Compound, Case, Theory, Remark, Result
gas-phase silylation reaction RuCl₄ + SiH₄ → Ru(SiH₃)Cl₃ + HCl, -, ωB97X-D3(BJ), a ground state's spin is unsure, "length of the reacting Ru–Cl bond in the first reactant 2.16 angstrom; Ru-Cl Mayer BO (reacting bond, reactant 1) 1.10; Hirshfeld partial charge on the Ru atom of the first reactant 0.51 e"
gaseous RuClBr⁺, "quartet, cation of: bromochlororuthenium", ωB97X-D3(BJ), -, ruthenium–chlorine distance 2.108 angstrom; ruthenium–bromine distance 2.241 angstrom; angle subtended at Ru by Br and Cl 107 deg
gaseous RuCl2(CO)4, name: tetracarbonyldichlororuthenium, ωB97X-D3(BJ), -, r(Ru-Cl) (center to ligand) 2.380 angstrom; smallest ruthenium–carbon internuclear separation (central atom to ligand) 1.918 angstrom; longest Ru–C distance from the central atom to a ligand 1.980 angstrom; C-Ru-C bond angle (min.) 94 deg; max. bond angle C-Ru-C 167 deg; min ∠C-Ru-Cl 85 deg
gas-phase protolysis Ru(CH3)Cp(CO)2 + HCl → RuCpCl(CO)2 + CH4, -, ωB97X-D3(BJ), -, Ru–Cl internuclear separation for the new bond in the first-listed product 2.37 angstrom; Mayer bond order of the first product's new ruthenium–chlorine bond 0.89; Hirshfeld charge q(Ru) in the first product 0.33 e; new H–C bond length in the second product 1.10 angstrom; BO_Mayer(H–C) of the new bond in product 2 1.00
activated complex through which RuCl₂(CO)₃ and AlH₃ exchange ligands in the gas phase to form RuHCl(CO)₃ and AlH₂Cl, elementary reaction 2 of 2 in the spin-singlet route, ωB97X-D3(BJ), -, interatomic distance R(Ru-Cl) for the bond cleaved during the reaction 2.46 angstrom; ruthenium-chlorine bond order from Mayer analysis for the bond that the reaction breaks 0.52; interatomic distance R(Al-H) for the bond cleaved during the reaction 1.93 angstrom; aluminum-hydrogen bond order from Mayer analysis for the bond that the reaction breaks 0.25; separation of the ruthenium and hydrogen atoms between which the reaction forms a bond 1.64 angstrom; Ru-H Mayer bond order (bond formed by the reaction) 0.65
the transition state of the gas-phase silylation RuCl2(CO)3 + Si2H6 → Ru(SiH3)Cl(CO)3 + SiH3Cl, singlet path, ωB97X-D3(BJ), -, length of the Ru-Cl bond being cleaved 2.43 angstrom; MBO of the breaking Ru–Cl bond 0.55; interatomic distance of the Si–Si bond undergoing cleavage 2.88 angstrom; MBO of the breaking Si–Si bond 0.22; Ru···Si separation in the nascent bond 2.44 angstrom; Ru–Si Mayer bond order (forming bond) 0.75